Compound  Symmetry  System  Method  Theoretical band gap [eV]
Bi2O2Se  No. 139  +3.6% biaxial strain in the (110) plane  HSE06@PBE  1.06